CsLaSe2 (P-3m1) by DFT (PBEsol) -> hole effective mass (harmonic mean over directions) 0.626 m_e, G_H 16.42 GPa, Young's modulus (Voigt–Reuss–Hill average) 42.27 GPa, C11 57.69 GPa, C12 23.68 GPa
AlPS₂Se₂ (P1, #1) by r2SCAN+SOC -> computed band gap 2.07 eV
Al₃Ag₂ (I4/mmm, #139) by HSE06 hybrid DFT -> computed band gap 0.00 eV
CsBrF₂ (Pnnm, #58), at a pressure of 8 GPa by r2SCAN+D4 -> mean electronic dielectric constant ε_∞ 2.923, static refractive index n(0) averaged over directions 1.710
Tl₆Si₅ (R-3c, #167) by r2SCAN meta-GGA -> atomic volume 25.8 Å³ per atom
Ga₃AlCa (I-4m2, #119) by r2SCAN+SOC -> DOS within ~0.2 eV of E_F 0.228 states/eV per atom
In₄BAs₅ (R3m, #160) by PET-OMat-S (machine-learned potential) -> ΔE_f 0.03 eV/atom
SnCdCu₂S₂Se₂ (Fmm2, #42) by HISS+SOC -> computed band gap 1.45 eV